[MACE-MPA-0 (machine-learned potential)] FeAg [P4/mmm, #123]: lowest optical phonon at the zone centre (negative if imaginary) = 130.8 cm⁻¹
[GGA-PBE] antifluorite K2PtBr6: lowest optical phonon at the zone centre (negative if imaginary) = -26.52 cm⁻¹, birefringence (extraordinary less ordinary index) = 0.000
[DFT-LDA] ordered Cd0.5Zn0.5Te [R3m, #160], -2.25% (0001) biaxial strain, out-of-plane dimension fixed: lowest optical phonon at the zone centre (negative if imaginary) = 30.24 cm⁻¹
[PET-OMat-S (machine-learned potential)] YAlN2 [P3m1, #156]: lowest optical phonon at the zone centre (negative if imaginary) = 171.4 cm⁻¹
[WC] LiNiAl2 [Fm-3m, #225], at p = 8 GPa: lowest optical phonon at the zone centre (negative if imaginary) = 249.9 cm⁻¹
[GFN1-xTB (tight binding)] B4P2AsSb [Pmm2, #25], +2% [001] uniaxial strain: lowest optical phonon at the zone centre (negative if imaginary) = 113.7 cm⁻¹
[SevenNet-0 (machine-learned potential)] ordered Ga0.5Al1.5Se3 [Cm, #8]: lowest optical phonon at the zone centre (negative if imaginary) = 46.85 cm⁻¹
[PET-OMat-S (machine-learned potential)] Ga5BAsSb5 [Pmm2]: lowest optical phonon at the zone centre (negative if imaginary) = 27.36 cm⁻¹
[PET-OMat-S (machine-learned potential)] cubic CaZrO3 [Pm-3m], at 4.5 GPa: lowest optical phonon at the zone centre (negative if imaginary) = -170.6 cm⁻¹
[GGA-PBE] ordered Hf0.25Ti0.75O2 [P-4m2, #115] (remark: doubtful): lowest optical phonon at the zone centre (negative if imaginary) = -99.19 cm⁻¹
[GGA-PBEsol] rock-salt PbTe [Fm-3m, #225], -2.4% [001] uniaxial strain: lowest optical phonon at the zone centre (negative if imaginary) = 40.68 cm⁻¹
[PET-OMAD-S (machine-learned potential)] HgSnNAs [P3m1, #156]: lowest optical phonon at the zone centre (negative if imaginary) = 44.60 cm⁻¹
[PET-OMat-S (machine-learned potential)] MgCdPbGeO6 [R3, #146]: lowest optical phonon at the zone centre (negative if imaginary) = 99.20 cm⁻¹
[r²SCAN] TiGeO4 [F-43m]: lowest optical phonon at the zone centre (negative if imaginary) = -49.15 cm⁻¹
[PET-OMat-S (machine-learned potential)] Ta4CrC5 [R-3m, #166]: lowest optical phonon at the zone centre (negative if imaginary) = 75.08 cm⁻¹
[GGA-PBEsol] InGaAlP3 [Imm2, #44]: lowest optical phonon at the zone centre (negative if imaginary) = 71.60 cm⁻¹, mean electronic relative permittivity = 9.996, long-wavelength refractive index (mean over directions) = 3.162
[GGA-PBE] Sc2InN3 [Immm, #71], -2.4% [100] uniaxial strain: lowest optical phonon at the zone centre (negative if imaginary) = 136.5 cm⁻¹, mean electronic relative permittivity = 9.472, long-wavelength refractive index (mean over directions) = 3.078
[DFT-LDA] BAs [P63/mmc, #194], +3% (0001) biaxial strain, out-of-plane dimension fixed: lowest optical phonon at the zone centre (negative if imaginary) = 23.82 cm⁻¹
[DFT-LDA] CdI2-type CoI2 (remark: not the ground state; doubtful): lowest optical phonon at the zone centre (negative if imaginary) = 103.6 cm⁻¹
[GGA-PBEsol] RbAgCl2 [P-3m1]: lowest optical phonon at the zone centre (negative if imaginary) = 54.69 cm⁻¹
[PET-OMAD-S (machine-learned potential)] Hf3CN2 [C2/m, #12]: lowest optical phonon at the zone centre (negative if imaginary) = 126.0 cm⁻¹
[PET-MAD-S 1.6 (machine-learned potential)] ordered GeS0.2Se0.4Te0.4 [Imm2, #44]: lowest optical phonon at the zone centre (negative if imaginary) = -108.9 cm⁻¹
[PET-OMAD-S (machine-learned potential)] PtBi [P63/mmc], on the lattice of PtSb: lowest optical phonon at the zone centre (negative if imaginary) = 87.51 cm⁻¹
[PET-OMAD-S (machine-learned potential)] Li6CuGa [P-6m2, #187]: lowest optical phonon at the zone centre (negative if imaginary) = 69.69 cm⁻¹
[MACE-MPA-0 (machine-learned potential)] Ta4GeC3 [P-43m, #215]: lowest optical phonon at the zone centre (negative if imaginary) = 48.79 cm⁻¹
[CHGNet 0.3.0+D3(BJ) (machine-learned potential)] Sb2Te3 [R-3m, #166], biaxial ε_∥ = -0.5%, (0001) plane: lowest optical phonon at the zone centre (negative if imaginary) = 14.18 cm⁻¹
[PBE+D3(BJ)] CdI2, isolated sheet: lowest optical phonon at the zone centre (negative if imaginary) = 48.35 cm⁻¹
[PET-OMat-S (machine-learned potential)] ZnMnSSe [R3m, #160] (remark: not the ground state): lowest optical phonon at the zone centre (negative if imaginary) = 58.64 cm⁻¹
[PET-OMat-S+D3(BJ) (machine-learned potential)] 2H-SnS2 [P-3m1, #164], +1.8% [1-100]/[0001] shear strain: lowest optical phonon at the zone centre (negative if imaginary) = 196.1 cm⁻¹
[PET-OMat-S (machine-learned potential)] GeBi2Te4, isolated sheet, strained +1% along both in-plane axes: lowest optical phonon at the zone centre (negative if imaginary) = 21.47 cm⁻¹
[MACE-MPA-0 (machine-learned potential)] Ba2BiNbO6 [I4/m]: lowest optical phonon at the zone centre (negative if imaginary) = -44.18 cm⁻¹
[GGA-PBE] ordered Hf0.5Ti0.5O2 [P-4m2, #115], keeping the HfSnO4 lattice: lowest optical phonon at the zone centre (negative if imaginary) = -146.8 cm⁻¹